GGA-PBEsol predicts that a sheet of MoW3Se8 (+2% biaxial strain in its plane) has an electron affinity of 3.87 eV.

revTPSS predicts that lautite (CuAsS) has a density of states within about 0.4 eV of the Fermi level of 0.093 states/eV per atom.

r²SCAN predicts that InGaAlSb₃ [Cc] has a mean electron effective mass of 0.05 electron masses.

HSE predicts that BaPbPI [Pmm2] has a theoretical smallest direct gap of 1.309 eV.